AuAgYMg (space group I4/mmm)
functional: HSE06 hybrid DFT
bulk elastic modulus: 72 GPa

Pt6Y2Si (space group C2/m)
functional: PET-MAD-S 1.6 (machine-learned potential)
bulk elastic modulus: 157 GPa

SnGa2CaO6 (space group R-3)
functional: SevenNet-0 (machine-learned potential)
bulk elastic modulus: 106 GPa

Ga3HgAgBa (space group P6_3/mmc)
functional: HSE06 hybrid DFT
bulk elastic modulus: 50 GPa

LaNiAl4Ge2 (space group R-3m)
functional: PET-OMat-S (machine-learned potential)
bulk elastic modulus: 78 GPa

HgRb2GeSe4 (space group I-42m)
functional: DFT (PBEsol)
bulk elastic modulus: 22 GPa

TiZr2Ga2 (space group P4/mbm)
functional: r2SCAN meta-GGA
bulk elastic modulus: 120 GPa

Al4PtSi (space group R-3m)
functional: DFT (PBEsol)
bulk elastic modulus: 105 GPa

Zn3Cu2MgO6 (space group P31m)
functional: SevenNet-0 (machine-learned potential)
bulk elastic modulus: 128 GPa

V3SeS3 (space group Cm)
functional: MACE-MPA-0 (machine-learned potential)
bulk elastic modulus: 74 GPa

Sn4Ir4Ti4Li3Na (space group P-43m)
functional: DFT (PBEsol)
bulk elastic modulus: 153 GPa

Hf6C3N2O (space group C2/m)
functional: SevenNet-0 (machine-learned potential)
bulk elastic modulus: 224 GPa

Pd2Ca3As4 (space group C2/m)
functional: MACE-MPA-0 (machine-learned potential)
bulk elastic modulus: 58 GPa

SrReF6 (space group Fm-3m)
functional: DFT (PBEsol)
bulk elastic modulus: 53 GPa

TaMo7 (space group R-3m)
functional: DFT (PBEsol)
bulk elastic modulus: 273 GPa

Hf2Ni2Au (space group P4/mbm)
functional: PET-OMat-S (machine-learned potential)
bulk elastic modulus: 162 GPa

ZnAuPdNi (space group Pmmm)
functional: r2SCAN meta-GGA
bulk elastic modulus: 168 GPa

AlInSe3 (space group R3m)
functional: DFT-LDA
bulk elastic modulus: 38 GPa

Sc2Al2Na4Te3Se5 (space group Cm)
functional: PET-OMat-S (machine-learned potential)
bulk elastic modulus: 37 GPa

Sc3Y3C2 (space group C2)
functional: DFT (PBEsol)
remark: doubtful: it relaxed to a cell whose proportions differ from the given one's by over 8%
bulk elastic modulus: 64 GPa

GaBSi4P2 (space group I-4)
functional: DFT-LDA
bulk elastic modulus: 102 GPa

Al4SnSiSe2 (space group I-4)
functional: HSE06 hybrid DFT
bulk elastic modulus: 58 GPa

Rh21NiPt2 (space group Immm)
functional: PET-OMat-S (machine-learned potential)
bulk elastic modulus: 242 GPa

Hf4VGa3 (space group I4/mcm)
functional: SevenNet-0 (machine-learned potential)
bulk elastic modulus: 124 GPa

AuNi5 (space group Cmmm)
functional: DFT (PBEsol)
bulk elastic modulus: 216 GPa

Zn2RhHf (space group Cmm2)
functional: DFT (PBEsol)
bulk elastic modulus: 133 GPa

HgAg2GeSe2Te2 (space group Fmm2)
functional: PET-OMAD-S (machine-learned potential)
bulk elastic modulus: 48 GPa

Nb2O5 (space group C2/m)
functional: MACE-MPA-0 (machine-learned potential)
bulk elastic modulus: 66 GPa

AlTi5Rh2Cu4 (space group I4mm)
functional: MACE-MPA-0 (machine-learned potential)
bulk elastic modulus: 140 GPa

TaTi2Si6 (space group C222)
functional: DFT (PBEsol)
bulk elastic modulus: 169 GPa

Sn2Nb (space group I4/mcm)
functional: PET-OMat-S (machine-learned potential)
bulk elastic modulus: 87 GPa

SnPb5Te6 (space group C2/m)
functional: PET-OMat-S (machine-learned potential)
bulk elastic modulus: 37 GPa